Simulation summary

| Compound | Symmetry | Method | Density of states within about 0.2 eV of the Fermi energy [states/eV per atom] |
|---|---|---|---|
| monoclinic Ca-Ag compound Ca5Ag | C2/m | r²SCAN | 0.982 |